Calculated properties

Formula & Space group & Case & Theory & Remark & Apparent Hall density at T = 295 K based on the magnitude of the average R$_{H}$ [×10²² cm⁻³] & μ$_{H}$/λ at 295 K (mean free path λ in nm) [cm2/V·s] \\
\hline
RhGa$_{3}$ & No. 63 & r2SCAN structure, axes a < c < b & r2SCAN with spin–orbit coupling + Boltzmann transport with a constant mean free path & the same calculation in r2SCAN missed its lab check & 2.77 & 1.39 \\
Ca$_{5}$Au$_{2}$ & No. 15 & r2SCAN structure, axes b < c < a & LAK + Boltzmann transport with a constant mean free path & the same calculation in r2SCAN missed its lab check; the mean Hall coefficient's sign depends on the scattering that is assumed & 13.4 & 0.217 \\
PtPb & P63/mmc & r2SCAN structure & LAK + Boltzmann transport with a constant mean free path & the same calculation in r2SCAN missed its lab check; the mean Hall coefficient's sign depends on the scattering that is assumed & 11.1 & 0.549 \\
half-Heusler LiInSn & - & r2SCAN structure & PBEsol + Boltzmann transport with a constant mean free path & the same calculation in r2SCAN missed its lab check & 0.448 & 1.70 \\
LaRhAs & No. 109 & r2SCAN structure & PBEsol + Boltzmann transport with a constant mean free path & the same calculation in r2SCAN missed its lab check & 2.23 & 1.28 \\
CaPtSb & No. 62 & r2SCAN structure, axes b < a < c & HSE06 + Boltzmann transport with a constant mean free path & the same calculation in r2SCAN missed its lab check; so anisotropic that a polycrystal's value can lie far from the mean & 2.57 & 1.28 \\
V3PN & Cmcm & r2SCAN structure, axes a < c < b & PBEsol + Boltzmann transport with a constant mean free path & the same calculation in r2SCAN missed its lab check & 4.64 & 1.28 \\
MoCo2B4 & Immm & r2SCAN structure, axes a < b < c & PBEsol + Boltzmann transport with a constant mean free path & the same calculation in r2SCAN missed its lab check & 4.58 & 0.936 \\
BaPtSi & P213 & r2SCAN structure & PBEsol + Boltzmann transport with a constant mean free path & the same calculation in r2SCAN missed its lab check & 0.452 & 3.19 \\
ditantalum boride & No. 140 & r2SCAN structure & PBEsol + Boltzmann transport with a constant mean free path & the same calculation in r2SCAN missed its lab check; the lattice has imaginary phonons at 295 K in one or more functionals; so anisotropic that a polycrystal's value can lie far from the mean & 5.62 & 0.943 \\
La$_{2}$Zn$_{17}$ & No. 166 & r2SCAN structure & r2SCAN + Boltzmann transport with a constant mean free path & this method missed its lab check; the bands' parts of the mean Hall coefficient nearly cancel, so unequal scattering could change even its sign & 2.08 & 1.38 \\
ReGa$_{3}$ & No. 136 & r2SCAN structure & r2SCAN + Boltzmann transport with a constant mean free path & this method missed its lab check; the bands' parts of the mean Hall coefficient nearly cancel, so unequal scattering could change even its sign & 1.88 & 1.05 \\
low-temperature Ni$_{3}$Sn$_{2}$ & - & r2SCAN structure, axes b < a < c & LAK + Boltzmann transport with a constant mean free path & the same calculation in r2SCAN missed its lab check & 5.36 & 0.798 \\
FeSi-type AuBe & - & r2SCAN structure & PBEsol + Boltzmann transport with a constant mean free path & the same calculation in r2SCAN missed its lab check; the mean Hall coefficient's sign depends on the scattering that is assumed & 1.27 & 3.55 \\
NbPtGe & No. 62 & r2SCAN structure, axes b < a < c & LAK + Boltzmann transport with a constant mean free path & the same calculation in r2SCAN missed its lab check & 1.57 & 1.94 \\
Au$_{2}$Al & No. 62 & r2SCAN structure, axes b < a < c & r2SCAN with spin–orbit coupling + Boltzmann transport with a constant mean free path & the same calculation in r2SCAN missed its lab check & 2.13 & 1.88 \\
Zr6CuBi2 & P-62m & r2SCAN structure & r2SCAN + Boltzmann transport with a constant mean free path & this method missed its lab check; so anisotropic that a polycrystal's value can lie far from the mean & 0.596 & 5.38 \\
antiperovskite Sc3InN & Pm-3m & r2SCAN structure & r2SCAN with spin–orbit coupling + Boltzmann transport with a constant mean free path & the same calculation in r2SCAN missed its lab check & 1.58 & 1.99 \\
Rh$_{3}$P$_{2}$ & No. 115 & r2SCAN structure & LAK + Boltzmann transport with a constant mean free path & the same calculation in r2SCAN missed its lab check; the lattice has imaginary phonons at 295 K in one or more functionals & 8.05 & 0.499 \\
B2 LaMg & No. 221 & r2SCAN structure & r2SCAN + Boltzmann transport with a constant mean free path & this method missed its lab check & 6.91 & 0.564 \\
delta-tantalum nitride & No. 225 & r2SCAN structure & r2SCAN with spin–orbit coupling + Boltzmann transport with a constant mean free path & the same calculation in r2SCAN missed its lab check; the lattice has imaginary phonons at 295 K in one or more functionals & 15.7 & 0.810 \\
orthorhombic zirconium ruthenium phosphide & - & r2SCAN structure, axes b < a < c & r2SCAN + Boltzmann transport with a constant mean free path & this method missed its lab check; the bands' parts of the mean Hall coefficient nearly cancel, so unequal scattering could change even its sign & 39.3 & 0.0920 \\
PbTa$_{3}$S$_{6}$ & No. 193 & r2SCAN structure & LAK + Boltzmann transport with a constant mean free path & the same calculation in r2SCAN missed its lab check; so anisotropic that a polycrystal's value can lie far from the mean & 0.548 & 2.93 \\
full-Heusler LuPd$_{2}$Sn & - & r2SCAN structure & HSE06 + Boltzmann transport with a constant mean free path & the same calculation in r2SCAN missed its lab check & 1.86 & 2.45 \\